Simulation summary

ordered InTe0.5Se0.5 (R3m)
functional: r2SCAN meta-GGA
volume: 34.1 Å³/atom

ordered CoGe0.5Si0.5(101) surface (P2_1)
functional: r2SCAN meta-GGA
H2O adsorption energy ΔE_ads in the molecular state from r2SCAN: -0.27 eV

BaPb2TeSe2 (P-3m1)
functional: r2SCAN+rVV10
crystallographic density D_x: 7.01 g/cm3
energy relative to competing phases: 19 meV/atom
E_coh per atom: 3.89 eV atom⁻¹

potassium cuprate(III) (Cmcm)
functional: G0W0 with the Bethe-Salpeter equation (from r2SCAN)
lowest direct excitonic transition energy from G₀W₀ and the Bethe–Salpeter equation: 1.57 eV
theoretical exciton binding energy included in the optical gap: 2.09 eV

Bi2Sn2Se5 (P21/m)
functional: r2SCAN+rVV10
modulus of rigidity: 16 GPa
Young's modulus E: 42 GPa

Fe24TeS47 (Pm)
functional: HSEsol
E_f: -0.54 eV atom⁻¹

Sc2ZrRe3Os2 (R-3m)
functional: r2SCAN meta-GGA
crystallographic density D_x: 13.45 g/cm3
energy relative to competing phases: 105 meV/atom
E_coh per atom: 6.93 eV atom⁻¹
DOS at E_F: 0.80 per eV per atom

Ba2SrMgTa2O9 (P-3m1)
functional: r2SCAN meta-GGA
crystallographic density D_x: 7.36 g/cm3
energy relative to competing phases: 5 meV/atom
E_coh per atom: 6.58 eV atom⁻¹

TiWB3(131) surface (Cmcm)
functional: r2SCAN meta-GGA
γ_surf: 2.72 J/m2

HgZn3TeSe3 (R3m)
functional: r2SCAN+rVV10
crystallographic density D_x: 6.24 g/cm3
energy relative to competing phases: 71 meV/atom
E_coh per atom: 2.64 eV atom⁻¹

Cs2Cd3S4(001) surface (Ccce)
functional: r2SCAN+rVV10
γ_surf: 0.44 J/m2

indium oxide chloride (Pmmn)
functional: rev-vdW-DF2
E_f: -1.51 eV atom⁻¹

Zn2Sn2AsP3(30-1) surface (C2)
functional: r2SCAN meta-GGA
γ_surf: 0.82 J/m2

ScTiTaOs4Al (P4/mmm)
functional: r2SCAN meta-GGA
volume: 15.1 Å³/atom

Nb6O(20-1) surface (C2/m)
functional: DFT (PBEsol)
γ_surf: 2.41 J/m2

BaWS4 (I41/acd)
functional: r2SCAN meta-GGA
net magnetic moment μ: 0.00 μB per atom

MgBe2F6 (I4/mmm)
functional: HSE06 hybrid DFT
theoretical E_g (direct): 9.28 eV
crystallographic density D_x: 1.33 g/cm3
energy relative to competing phases: 43 meV/atom

SrCaLaBiO6 (Pc)
functional: the study of doping limits (r2SCAN, against HSE06's band edges)
n-type dopability limit below the conduction-band minimum (CBM): 1.40 eV
p-type dopability limit above the valence band edge: 1.87 eV

LiSi2BO6 (C2)
functional: r2SCAN meta-GGA
incompressibility: 55 GPa

CaSc2O (P4/nmm)
functional: r2SCAN meta-GGA
remark: the magnetic order is undecided
net magnetic moment μ: 0.12 μB per atom

Ti7Co6Sn7 (R3)
functional: r2SCAN meta-GGA
theoretical energy gap: 0.25 eV

MgGeAs2 (I-42d)
functional: r2SCAN meta-GGA
volume: 24.6 Å³/atom

Na2Ca11Mg21Ga2O36(0001) surface (P-3m1)
functional: r2SCAN meta-GGA
remark: may be polar
γ_surf: 2.49 J/m2

Cu2NiSi (F-43m)
functional: r2SCAN meta-GGA
volume: 11.2 Å³/atom

Cs2GeTeSe2 (C2/m)
functional: G0W0 with the Bethe-Salpeter equation (from r2SCAN)
lowest direct excitonic transition energy from G₀W₀ and the Bethe–Salpeter equation: 1.84 eV
theoretical exciton binding energy included in the optical gap: 0.61 eV

Mn3Ga2Al (Cmmm)
functional: r2SCAN meta-GGA
maximum on-site magnetic moment: 3.38 μB
magnetization: 0.00 T
abs(P(E_F)): 0.00 %
energetic preference for ferromagnetism over the lowest-lying alternative ordering: -61 meV per magnetic atom

MgHfB4 (Immm)
functional: r2SCAN meta-GGA
net magnetic moment μ: 0.00 μB per atom

Mn3AlC (Pnma)
functional: r2SCAN meta-GGA
volume: 11.7 Å³/atom

ordered BeSe0.5S0.5 (Pmn2_1)
functional: HSE06 hybrid DFT
theoretical energy gap: 4.04 eV

TiV2MoO10 (P21)
functional: r2SCAN+rVV10
crystallographic density D_x: 3.23 g/cm3
energy relative to competing phases: 25 meV/atom
E_coh per atom: 6.07 eV atom⁻¹

NaLa7Zr6N14 (R-3)
functional: r2SCAN meta-GGA
crystallographic density D_x: 6.94 g/cm3
energy relative to competing phases: 53 meV/atom
E_coh per atom: 6.26 eV atom⁻¹
DOS at E_F: 0.21 per eV per atom

CeZr2C2N (P4/nmm)
functional: r2SCAN meta-GGA
E_f: -1.18 eV atom⁻¹